Calculated properties

Compound  Case  Theory  Remark  Energy difference from the polar Pca2_1 film, E − E_film(Pca2_1) [meV per formula unit]
t-HfO₂ (P42/nmc)  clamped to the polar phase's (101) plane at 0% biaxial strain, in its own lowest orientation  DFT (r2SCAN)  the same calculation in r2SCAN+rVV10 missed its lab check  84.2
antipolar orthorhombic (Pbca) Hf₀.₅Zr₀.₅O₂ doped with 6.25 cat.% La, charge-compensated by oxygen vacancies on 1.56% of the O sites  clamped to the polar phase's (001) plane at +1% biaxial strain, in its own lowest orientation, one quasi-random Hf15Zr15La2O63 cell  HSE06 on r²SCAN+rVV10 geometries  not checked against measurements  -3.9
Gd-doped m-Hf₀.₅Zr₀.₅O₂ (P21/c), 6.25 cat% Gd, with 1.56% compensating O vacancies  clamped to the polar phase's (001) plane at +3% biaxial strain, in its own lowest orientation, one quasi-random Hf15Zr15Gd2O63 cell  DFT-PBEsol  not checked against measurements  -105.7
monoclinic (P21/c) HfO2 with Ti on 6.25% of the cation sites  clamped to the polar phase's (111) plane at -3% biaxial strain, in its own lowest orientation, one quasi-random Hf30Ti2O64 cell  r²SCAN+rVV10  not checked against measurements; the monoclinic phase is strongly distorted  -24.2
antipolar orthorhombic (Pbca) Hf₀.₅Zr₀.₅O₂ doped with 3.12 cat.% Mg, charge-compensated by oxygen vacancies on 1.56% of the O sites  clamped to the polar phase's (001) plane at -2% biaxial strain, in its own lowest orientation, one quasi-random Zr16Hf15MgO63 cell  DFT (r2SCAN)  not checked against measurements  -40.1
Ti-alloyed polar Pca2₁ Hf₀.₅Zr₀.₅O₂ with Ti on 6.25% of cation sites  clamped to the polar phase's (001) plane at +3% biaxial strain, in its own lowest orientation, one quasi-random Hf15Zr15Ti2O64 cell  HSE06 on r²SCAN+rVV10 geometries  not checked against measurements  -22.1
oxygen-deficient HfO₂ in the antipolar Pbca phase, with 1.56% of oxygen sites empty and no charge compensation  clamped to the polar phase's (111) plane at 0% biaxial strain, in its own lowest orientation, Hf32O63 cell  r²SCAN+rVV10  not checked against measurements  -19.5
vacancy-compensated Ba-doped Pca2₁ HfO₂, Ba on 3.12% of cation sites and vacancies on 1.56% of O sites  clamped to the polar phase's (001) plane at -2% biaxial strain, in its own lowest orientation, one quasi-random Hf31BaO63 cell  DFT (LDA)  not checked against measurements  -23.5
monoclinic P21/c ZrO₂  clamped to the polar phase's (001) plane at +2% biaxial strain, in its own lowest orientation  r²SCAN+rVV10  not checked against measurements  -64.8
t-phase HfO₂ (P42/nmc) with 3.12% Ca (cation-site basis) and 1.56% compensating O vacancies (O-site basis)  clamped to the polar phase's (111) plane at +3% biaxial strain, in its own lowest orientation, one quasi-random Hf31CaO63 cell  DFT (LDA)  the same calculation in r2SCAN+rVV10 missed its lab check; the tetragonal cell is distorted, and is tetragonal only on average  4.6
antipolar orthorhombic (Pbca) Hf₀.₅Zr₀.₅O₂ doped with 6.25 cat.% Al, charge-compensated by oxygen vacancies on 1.56% of the O sites  clamped to the polar phase's (001) plane at -3% biaxial strain, in its own lowest orientation, one quasi-random Hf15Zr15Al2O63 cell  DFT-PBEsol  not checked against measurements  -64.0
orthorhombic antipolar HfO₂ (space group No. 61, Pbca) containing cerium on 6.25% of its cation sites  clamped to the polar phase's (111) plane at +1% biaxial strain, in its own lowest orientation, one quasi-random Hf30Ce2O64 cell  DFT (LDA)  not checked against measurements  -12.3
Al-doped m-ZrO₂ (P21/c), 6.25 cat% Al, with 1.56% compensating O vacancies  clamped to the polar phase's (111) plane at +2% biaxial strain, in its own lowest orientation, one quasi-random Zr30Al2O63 cell  DFT (r2SCAN)  not checked against measurements; the polar phase is strongly distorted  10.6
Ge-doped m-Hf₀.₅Zr₀.₅O₂ (P21/c), 6.25 cat% Ge  clamped to the polar phase's (111) plane at +2% biaxial strain, in its own lowest orientation, one quasi-random Hf15Zr15Ge2O64 cell  r²SCAN+rVV10  not checked against measurements  2.5
orthorhombic antipolar ZrO₂ (space group No. 61, Pbca) containing titanium on 6.25% of its cation sites  clamped to the polar phase's (001) plane at +1% biaxial strain, in its own lowest orientation, one quasi-random Zr30Ti2O64 cell  r²SCAN+rVV10  not checked against measurements  -9.0
antipolar orthorhombic (Pbca) Hf₀.₅Zr₀.₅O₂ doped with 6.25 cat.% Y, charge-compensated by oxygen vacancies on 1.56% of the O sites  clamped to the polar phase's (111) plane at 0% biaxial strain, in its own lowest orientation, one quasi-random Hf15Zr15Y2O63 cell  HSE06 on r²SCAN+rVV10 geometries  not checked against measurements  -6.6